DFT results

Al substituting for Y in Y2ScGaN4 [R-3m] (1 in 8) was studied in DFT-LDA (remark: doubtful: it includes the strain energy of another functional's geometry), where its ΔE_sub equals 1.74 eV.